DFT results

free pair of neutral manganese and zirconium atoms, lowest-energy state found, zero impact parameter, as a function of c.m. collision energy | scalar-relativistic CCSD(T) (remark: not checked against measurements; less sure, as one determinant describes the pair poorly) | r_min at 1 eV 1.688 angstrom | r_min at 3 eV 1.565 angstrom | r_min at 10 eV 1.389 angstrom | r_min at 30 eV 1.215 angstrom
an isolated pair of neutral Zn and Os atoms, lowest electronic state found, head-on collision, by centre-of-mass energy | scalar-relativistic Hartree-Fock (remark: not checked against measurements) | r_min at 300 eV 0.879 angstrom | r_min at 1000 eV 0.659 angstrom | r_min at 3000 eV 0.4849 angstrom
an isolated pair of neutral Ge and As atoms, lowest electronic state found, head-on collision, by centre-of-mass energy | scalar-relativistic Hartree-Fock (remark: not checked against measurements) | r_min at 1000 eV 0.589 angstrom | r_min at 3000 eV 0.4097 angstrom
an isolated pair of neutral F and Al atoms, lowest electronic state found, head-on collision, by centre-of-mass energy | scalar-relativistic ωB97M-V (remark: not checked against measurements) | r_min at 1000 eV 0.3227 angstrom | r_min at 3000 eV 0.1917 angstrom
free pair of neutral silver and indium atoms, lowest-energy state found, zero impact parameter, as a function of c.m. collision energy | scalar-relativistic ωB97M-V (remark: not checked against measurements) | r_min at 1000 eV 0.713 angstrom | r_min at 3000 eV 0.515 angstrom
free pair of neutral phosphorus and bromine atoms, lowest-energy state found, zero impact parameter, as a function of c.m. collision energy | scalar-relativistic r2SCAN (remark: not checked against measurements) | r_min at 1000 eV 0.511 angstrom | r_min at 3000 eV 0.3357 angstrom
free pair of neutral tellurium and hafnium atoms, lowest-energy state found, zero impact parameter, as a function of c.m. collision energy | scalar-relativistic ωB97M-V (remark: not checked against measurements; lacks spin-orbit coupling, which matters here) | r_min at 1 eV 1.988 angstrom | r_min at 3 eV 1.923 angstrom | r_min at 10 eV 1.776 angstrom | r_min at 30 eV 1.557 angstrom | r_min at 100 eV 1.257 angstrom
an isolated pair of neutral Mn and Y atoms, lowest electronic state found, head-on collision, by centre-of-mass energy | scalar-relativistic MP2 (remark: not checked against measurements; far from CCSD(T), as second order isn't enough) | r_min at 3 eV 1.443 angstrom | r_min at 10 eV 1.355 angstrom | r_min at 30 eV 1.213 angstrom
free pair of neutral barium and platinum atoms, lowest-energy state found, zero impact parameter, as a function of c.m. collision energy | scalar-relativistic r2SCAN (remark: not checked against measurements; lacks spin-orbit coupling, which matters here) | r_min at 1 eV 1.850 angstrom | r_min at 3 eV 1.798 angstrom | r_min at 10 eV 1.676 angstrom | r_min at 30 eV 1.499 angstrom | r_min at 100 eV 1.257 angstrom
free pair of neutral vanadium and krypton atoms, lowest-energy state found, zero impact parameter, as a function of c.m. collision energy | scalar-relativistic ωB97M-V (remark: not checked against measurements) | r_min at 1000 eV 0.559 angstrom | r_min at 3000 eV 0.3872 angstrom
an isolated pair of neutral Se and Rb atoms, lowest electronic state found, head-on collision, by centre-of-mass energy | scalar-relativistic Hartree-Fock (remark: not checked against measurements) | r_min at 1 eV 2.242 angstrom | r_min at 3 eV 2.095 angstrom | r_min at 10 eV 1.791 angstrom | r_min at 30 eV 1.459 angstrom | r_min at 100 eV 1.137 angstrom | r_min at 300 eV 0.858 angstrom
free pair of neutral nitrogen and chlorine atoms, lowest-energy state found, zero impact parameter, as a function of c.m. collision energy | scalar-relativistic LDA (remark: not checked against measurements) | r_min at 1000 eV 0.322 angstrom | r_min at 3000 eV 0.1925 angstrom